Simulation summary

crystal & case & functional & remark & result \\
\hline
bismuth substituted for germanium or silicon at the interface of Si$_{0.5}$Ge$_{0.5}$ grown on Si(110) & at a coverage of 1.19 × 10¹⁴ atoms cm⁻² & r2SCAN & the alloy is an ordered stand-in & substitutional impurity energy in the bulk of the silicon, referenced to the principal interfacial site -0.01 eV; energy on the substitutional site in the fifth atomic layer of Si relative to the main interface site 0.00 eV; energy at the substitutional site in the third Si atomic layer relative to the main interface site 0.01 eV; energy for Si-site substitution in the second atomic layer of Si with respect to the main interfacial site 0.02 eV; E(Si site, 1st atomic layer of Si) − E(main interface site) 0.03 eV; impurity energy on the Ge sublattice in the first atomic plane of Si$_{0.5}$Ge$_{0.5}$, referenced to the principal interfacial site 0.00 eV \\
substitutional Se on the Si site at the ScSi(010)/Si(001) interface & at a coverage of 1.69 × 10¹⁴ atoms cm⁻² & HSE06 & a lone dopant may differ; an idealized interface; the same calculation in r2SCAN failed its lab check & solute partitioning energy from silicon into ScSi -2.20 eV \\